* HfSn3Te8 (P2/m): vdW-DF density of states within about 0.4 eV of the Fermi level 0.518 states/eV per atom
* TiSn3S7Se (P3m1): PET-MAD-S 1.6+D3(BJ) (machine-learned potential) volume 22.5 Å³/atom
* rhombohedral ruthenium cobalt platinum silicide (RuCo2PtSi8) (R3m): WC density of states within about 0.4 eV of the Fermi level 0.345 states/eV per atom
* YAlN2 (P3m1): PET-OMAD-S (machine-learned potential) lowest optical phonon at the zone centre (negative if imaginary) 32.90 cm⁻¹
* L12 TaIr3 (Pm-3m): DFT (PBEsol) lowest optical phonon at the zone centre (negative if imaginary) 129.9 cm⁻¹
* monoclinic ordered Ge1.5Si1.5N4 (C2): LAK (remark: doubtful) hole mass (harmonic mean over directions) 1.465 m_e
* MnFePt3Ni3 (P-4m2), +3% biaxial strain in the (001) plane: MACE-MPA-0 (machine-learned potential) energy relative to the unstrained cell 19.00 meV/atom, mean in-plane stress, positive in tension 7.137 GPa
* rhombohedral Al2PBi (R-3m): DFT (LDA) volume 20.0 Å³/atom
* hexagonal NaScF4 (sodium scandium tetrafluoride) (P-6), under biaxial strain of +2% in the (11-20) plane, other dimensions fixed: DFT (LDA) (remark: doubtful) mean electron effective mass 7.59 m_e
* Ta2NbVO10 (Pm): DFT (r2SCAN) formation energy -2.86 eV/atom
* rhombohedral CdHgSSe (R3m), under biaxial strain of -3% in the (0001) plane, other dimensions fixed: Stillinger-Weber (force field) lowest optical phonon at the zone centre (negative if imaginary) 65.63 cm⁻¹
* GeSiO4 (C2221): DFT (PBE) (remark: doubtful: it includes the strain energy of another functional's geometry) formation energy -2.09 eV/atom